r²SCAN (CP2K, on a learned potential's structure, mesh ang: 28, transmission mesh ang: 130) gives Ru (10-14) GB structure 2 with C_i at site 2 a specific resistance of 0.473 fΩ m².
r²SCAN (CP2K, on a learned potential's structure, mesh ang: 28, transmission mesh ang: 130) gives the Ru (10-13) GB decorated with O on the dilated substitutional site a specific resistance of 0.686 fΩ m².
r²SCAN (CP2K, on a learned potential's structure, mesh ang: 28, transmission mesh ang: 130) gives a Σ9(221) boundary in copper with sulfur segregated to interstitial site 3 a specific resistance of 0.769 fΩ m².
LDA (CP2K, on a learned potential's structure, mesh ang: 28, transmission mesh ang: 130) gives a Σ3(111) GB in pure Mo a specific resistance of 0.776 fΩ m².
LDA (CP2K, on a learned potential's structure, mesh ang: 28, transmission mesh ang: 130) predicts that a (10-11) grain boundary in Ru with vacancies at both the loose site and the tight site has a specific resistance of 0.263 fΩ m².
LDA (CP2K, on a learned potential's structure, mesh ang: 28, transmission mesh ang: 130) gives a Σ5(310) GB in Cu a specific resistance of 0.149 fΩ m².
r²SCAN (our DFT code, on a learned potential's structure, mesh ang: 28, transmission mesh ang: 130) predicts that a Σ11(113) Ir grain boundary with C segregated to interstitial site 1 has a specific resistance of 0.508 fΩ m².
r²SCAN (our DFT code, on a learned potential's structure, lead ang: 30, mesh ang: 28, transmission mesh ang: 130) gives a Σ3(111) Mo GB with O inserted in cavity 1 a specific resistance of 0.89 fΩ m².
r²SCAN (our DFT code, on a learned potential's structure, lead ang: 27) gives a Σ19(116) grain boundary in Cu with C in hole 1 and C for its roomy atom a specific resistance of 0.395 fΩ m².
LDA (CP2K, on a learned potential's structure) gives the Cu Σ13(134) GB with a vacancy at the small-volume site and substitutional O at the large-volume site a specific resistance of 0.726 fΩ m².
LDA (SIESTA, on a learned potential's structure, single-ζ) gives the Mo Σ19(116) GB with S_Mo at the loose site a specific resistance of 0.865 fΩ m².
LDA (CP2K, on a learned potential's structure, grid ry: 600, mesh ang: 28, transmission mesh ang: 130) predicts that a Σ7(123) grain boundary in Ir (structure 2) with Si at interstitial site 3 has a specific resistance of 0.753 fΩ m².